Simulation summary

## Ga2CoZr (I4mm, No. 107)
r2SCAN meta-GGA results
heat of formation: -0.51 eV per atom

## Ti2NbZn (Fm-3m), no spin
r2SCAN meta-GGA results
heat of formation: -0.05 eV per atom

## Al8Ni4Ti12MgC4 (F-43m, No. 216), NM calculation
r2SCAN meta-GGA results
heat of formation: -0.60 eV per atom

## SnAg5Mg2 (Pbam, No. 55)
r2SCAN+rVV10 results
heat of formation: -0.10 eV per atom